Within r2SCAN, an O atom (bonded to 4 In; 3.04 Å from the defect) at interstitial H (charge -1; as a hydroxyl; nearest metals In at 2.3 Å, Zn at 2.3 Å, In at 2.4 Å, In at 2.5 Å and In at 2.9 Å) in amorphous InZnO_x (In/Zn = 2/1) (remark: not checked against measurements; a learned potential made the glass; it may ionize in a larger cell; metals trap two of the electrons, and in HSE06 such forms are almost never as stable as charge +1; includes a lasting rearrangement of the glass; without the cell's charged background, about 0.2 eV higher per unit of positive charge; with the core hole its sign may differ) is found to have an O 1s BE shift (initial state only) vs. mean O BE of the defect-free film of -0.59 eV and an initial-state oxygen 1s core-electron binding energy minus that of the same atom without the defect of -0.11 eV. Within r2SCAN, an O atom (neighbours Zn at 2.00 Å (which has 5 O), Zn at 2.05 Å (4 O), In at 2.10 Å (5 O), In at 2.12 Å (5 O); H at 2.23 Å; 2.23 Å from the defect) at interstitial H (charge -1; as H on metal; nearest metals Ga at 1.6 Å, Zn at 1.9 Å, Zn at 2.3 Å, In at 3.0 Å and Zn at 3.2 Å) in amorphous mixed oxide of indium, gallium and zinc in the atomic proportions 1:1:2 (remark: not checked against measurements; a learned potential made the glass; usually not the lowest form at this charge; includes a lasting rearrangement of the glass; without the cell's charged background, about 0.2 eV higher per unit of positive charge; with the core hole its sign may differ) is found to have an O 1s BE shift (initial state only) vs. mean O BE of the defect-free film of 0.07 eV and an initial-state oxygen 1s core-electron binding energy minus that of the same atom without the defect of -0.76 eV.